Calculated properties

At the DFT-LDA level, neutral tin on the chromium site in cubic Cr$_{4}$Se$_{8}$Sn [F$\bar{4}$3m] (26-atom supercell) shows a density of electronic states g(E) within roughly 0.4 eV on either side of the Fermi level of 0.299 states/eV per atom, a spin polarization around the Fermi energy of 41.90 %, a net spin magnetisation per cell of 19.75 μ_B and a largest single-site spin moment (m$_{max}$) of 3.192 μ_B.

According to HSE12s, nickel replacing platinum (next to 8 Pt and 4 Sc) in monoclinic Pd$_{2}$Pt$_{5}$Sc [C2/m] (substituted fraction x = 1/20) has a density of electronic states g(E) within roughly 0.4 eV on either side of the Fermi level of 0.499 states/eV per atom, a spin polarization around the Fermi energy of -23.07 %, a net spin magnetisation per cell of 6.181 μ_B and a largest single-site spin moment (m$_{max}$) of 1.576 μ_B.

At the DFT-LDA level, mercury replacing zinc in tetragonal InSc$_{6}$Zn [P4/mmm] (substituted fraction x = 1/4) shows a density of electronic states g(E) within roughly 0.4 eV on either side of the Fermi level of 1.427 states/eV per atom.

According to DFT (PBEsol), orthorhombic SiSn$_{5}$ [Cmc2$_{1}$] has a density of electronic states g(E) within roughly 0.4 eV on either side of the Fermi level of 0.099 states/eV per atom and an alloy formation energy referenced to the Cmcm phases of silicon and tin of 62.89 meV atom⁻¹.

According to EV93, NbNi5 [F-43m] has a density of electronic states g(E) within roughly 0.4 eV on either side of the Fermi level of 1.000 states/eV per atom.

At the DFT (PBEsol) level, orthorhombic Al$_{2}$Ca$_{4}$Cu$_{5}$Zn [Amm2] shows a density of electronic states g(E) within roughly 0.4 eV on either side of the Fermi level of 0.478 states/eV per atom, a shear modulus (VRH average) of 38.15 GPa, a Hill-averaged Young's modulus of 96.27 GPa, a largest normal-mode wavenumber at the simulation cell's Brillouin-zone center of 268.9 cm⁻¹, an enthalpy of mixing ΔH$_{mix}$ from the P63/mmc end members Ca$_{2}$Zn$_{3}$Al and Ca$_{2}$Cu$_{3}$Al of -3.919 meV atom⁻¹ and a Voigt-Reuss-Hill Poisson ratio ν$_{VRH}$ of 0.262.

At the r2SCAN meta-GGA level, gold replacing nickel in tetragonal NiV [P4/nmm] (substituted fraction x = 1/16) shows a density of electronic states g(E) within roughly 0.4 eV on either side of the Fermi level of 0.896 states/eV per atom.

According to OFR2, a neutral vacancy on the titanium sublattice in hexagonal N$_{3}$Nb$_{2}$Ti [P$\bar{6}$m2] (48-atom supercell) has a density of electronic states g(E) within roughly 0.4 eV on either side of the Fermi level of 0.329 states/eV per atom.